Computed values

[vdW-DF2] GeTiO₃ (space group No. 148), -1% biaxial strain in the (0001) plane: electron effective mass m* = 1.56 m_e
[DFT (PBE)] β-Si₃N₄: total (electronic + ionic) dielectric constant = 8 [lab value: static permittivity = 7.9 (ceramic, hot-pressed, at 10 GHz)]
[r2SCAN meta-GGA] Hf₂GeNbO₈ (space group No. 25) (remark: doubtful): near-Fermi-level density of states (DOS, window half-width ≈ 0.4 eV) = 0.201 states/eV per atom
[DFT (PBE)] SnSiO4 (space group C2221) (remark: without LO-TO splitting): maximum zone-center phonon frequency (no LO-TO splitting) = 1023 cm^-1
[PBE+U] Fe2CoMo3O12 (space group Cmm2): mean atomic volume = 11 Å³ per atom
[EAM (force field)] PdNi₃ (space group No. 65): bulk modulus B = 156 GPa
[DFT (PBEsol)] Ti3MoSi3Ge (space group Pmm2): maximum first-shell bond length around germanium = 2.909 Å
[DFT (PBE)] TiTa2NbC4 (space group Cm), +1.5% biaxial strain in the (010) plane: mean atomic volume = 11 Å³ per atom